- Ti-substituted Hf₀.₅Zr₀.₅O₂ (monoclinic, P21/c) with a Ti cation fraction of 6.25%, epitaxially strained to the (111) plane of the polar phase at -2% biaxial strain, in its own lowest-energy orientation, single Hf₁₅Zr₁₅Ti₂O₆₄ SQS: HSE06 on r2SCAN+rVV10 geometries (remark: not checked against measurements; the monoclinic phase is strongly distorted) HOMO offset relative to the polar Pca2_1 film, with levels aligned at the anions -0.16 eV, lowest unoccupied level relative to that of the polar Pca21 film, aligned at the anions 0.13 eV
- polar orthorhombic (Pca21) ZrO2, clamped to the polar phase's (111) plane at +3% biaxial strain, in its own lowest orientation: HSE06 on r2SCAN+rVV10 geometries (remark: not checked against measurements) HOMO offset relative to the polar Pca2_1 film, with levels aligned at the anions 0.00 eV, lowest unoccupied level relative to that of the polar Pca21 film, aligned at the anions 0.00 eV
- tetragonal (P42/nmc) HfO2 with Ca on 3.12% of the cation sites and compensating vacancies on 1.56% of the O sites, clamped to the polar phase's (111) plane at -1% biaxial strain, in its own lowest orientation, one quasi-random Hf31CaO63 cell: HSE06 on r2SCAN+rVV10 geometries (remark: not checked against measurements; the tetragonal cell is distorted, and is tetragonal only on average) HOMO offset relative to the polar Pca2_1 film, with levels aligned at the anions 0.02 eV, lowest unoccupied level relative to that of the polar Pca21 film, aligned at the anions 0.73 eV
- monoclinic (P21/c) Hf0.5Zr0.5O2 with Al on 6.25% of the cation sites and compensating vacancies on 1.56% of the O sites, clamped to the polar phase's (001) plane at 0% biaxial strain, in its own lowest orientation, one quasi-random Hf15Zr15Al2O63 cell: HSE06 on r2SCAN+rVV10 geometries (remark: not checked against measurements) HOMO offset relative to the polar Pca2_1 film, with levels aligned at the anions -0.02 eV, lowest unoccupied level relative to that of the polar Pca21 film, aligned at the anions 0.19 eV
- Ti-substituted Pbca ZrO₂ (antipolar orthorhombic), Ti/(all cations) = 6.25%, epitaxially strained to the (001) plane of the polar phase at 0% biaxial strain, in its own lowest-energy orientation, single Zr₃₀Ti₂O₆₄ SQS: HSE06 on r2SCAN+rVV10 geometries (remark: not checked against measurements) HOMO offset relative to the polar Pca2_1 film, with levels aligned at the anions -0.12 eV, lowest unoccupied level relative to that of the polar Pca21 film, aligned at the anions -0.14 eV
- polar orthorhombic HfO₂ (space group Pca2₁), in-plane lattice fixed to the polar phase's (111) plane at -3% biaxial strain, most stable orientation of this phase: HSE06 on r2SCAN+rVV10 geometries (remark: not checked against measurements) HOMO offset relative to the polar Pca2_1 film, with levels aligned at the anions 0.00 eV, lowest unoccupied level relative to that of the polar Pca21 film, aligned at the anions 0.00 eV
- t-ZrO₂:Mg (P42/nmc) with 3.12% Mg on the cation sublattice and 1.56% charge-compensating V_O on the O sublattice, epitaxially strained to the (001) plane of the polar phase at -3% biaxial strain, in its own lowest-energy orientation, single Zr₃₁MgO₆₃ SQS: HSE06 on r2SCAN+rVV10 geometries (remark: not checked against measurements) HOMO offset relative to the polar Pca2_1 film, with levels aligned at the anions -0.03 eV, lowest unoccupied level relative to that of the polar Pca21 film, aligned at the anions 0.34 eV
- Hf₀.₅Zr₀.₅O₂ in the centrosymmetric, antipolar orthorhombic Pbca structure, epitaxially strained to the (111) plane of the polar phase at 0% biaxial strain, in its own lowest-energy orientation, single Hf₁₆Zr₁₆O₆₄ SQS: HSE06 on r2SCAN+rVV10 geometries (remark: not checked against measurements) HOMO offset relative to the polar Pca2_1 film, with levels aligned at the anions -0.12 eV, lowest unoccupied level relative to that of the polar Pca21 film, aligned at the anions -0.19 eV